DFT results

crystal & space group & case & functional & remark & total magnetic moment per atom [Bohr magnetons per atom] & experimental value \\
\hline
intermetallic CoNiAl$_2$ & P4/mmm, no. 123 & - & r2SCAN & - & 0.26 & - \\
intermetallic CoFe & - & (110)-cut slab, about 10 Å thick, with Ti for the outermost Fe & r2SCAN & doubtful & 1.46 & - \\
MnZnOS & P3m1, no. 156 & (11-20) face, 7.3 Å film & PBE & - & 1.25 & - \\
MnNiTe$_2$ (manganese nickel telluride) & P-3m1, no. 164 & (10-10) face, 14.1 Å film & PBE & - & 0.85 & - \\
Fe & Im-3m, no. 229 & (111) face, 12.7 Å film & LDA & - & 1.93 & - \\
intermetallic Co$_3$Ir & Pm-3m, no. 221 & - & r2SCAN & - & 1.73 & - \\
rock-salt TbSe & - & - & LDA & - & 3.19 & - \\
Ni & Fm-3m, no. 225 & (111) face, 10.2 Å film & LDA (VWN) & - & 0.64 & - \\
intermetallic Mo$_6$MnFeAl$_4$ & I4mm, no. 107 & - & revTPSS & - & 0.07 & - \\
Ni2Cu3 & I4/mmm & (110) surface, 3.5 Å film & PBE & - & 0.21 & - \\
NiFe & C2/m & (001) surface, 12.8 Å film & PBEsol & - & 1.67 & - \\
NbMnGe$_4$ (niobium manganese germanide) & C2/m, no. 12 & - & PBE & - & 0.25 & - \\
cubic V$_4$GaS$_8$ & - & - & PBEsol & - & 0.36 & saturation moment per atom = 0.062 μB \\
MnCu5 & P2/m & (001) surface, 19.0 Å film & LDA (VWN) & - & 0.61 & - \\
intermetallic Fe$_3$CoNi$_3$ & Imm2, no. 44 & - & PBEsol & - & 1.57 & - \\
CrSiTeS$_2$ & - & two-dimensional crystal & HSE06 & not the ground state & 0.60 & - \\